Simulation summary

Task: estimate the r²SCAN result for A15 Mo3Al (Pm-3n) (+2% uniaxial strain along [111], other dimensions held).
Answer: mean distance to the nearest neighbour 2.562 Å, shortest distance from Al to its first shell of neighbours 2.773 Å and longest distance from Al to its first shell of neighbours 2.799 Å